DFT results

InAl3Sb2As2 [P3m1] by PET-MAD-S 1.6 (machine-learned potential) -> Voigt–Reuss–Hill shear modulus 29.19 GPa, aggregate Young's modulus Y (VRH) 74.82 GPa, elastic stiffness coefficient c11 95.80 GPa, elastic stiffness coefficient c12 39.40 GPa, elastic stiffness coefficient c13 30.72 GPa, elastic stiffness coefficient c33 121.9 GPa
MgZrCu4 [F-43m] by DFT-r2SCAN -> bulk resistivity at room temperature 24.7 uOhm cm
NiPtAl2 [P4/mmm] by DFT (LDA) -> calculated electronic band gap 0.00 eV
BSi2P [I-42d] by DFT-PBEsol -> bulk modulus K 124 GPa
ScGaAlN3 [Imm2], -2% (001) biaxial strain by DFT-r2SCAN -> cell length a 2.944 Å, lattice parameter b 4.265 Å, lattice constant c 9.069 Å, ρ 5.358 g/cm³, average nearest-neighbor distance 2.049 Å, shortest bond length from N to its first coordination sphere 2.012 Å
SnSeS [I212121] by AFQMC -> cohesive energy per atom 3.412 eV per atom
Ti4N3 [Cmmm], -2.25% uniaxial strain along [010], other dimensions held by DFT-PBEsol -> near-Fermi-level density of states (DOS, window half-width ≈ 0.2 eV) 0.487 states/eV per atom, energy difference ΔE with respect to the unstrained lattice 7.866 meV per atom, axial stress under uniaxial loading (tensile positive) -11.00 GPa
K2AcSbSe4 [P2/m] by mBEEF -> formation energy per atom -1.35 eV per atom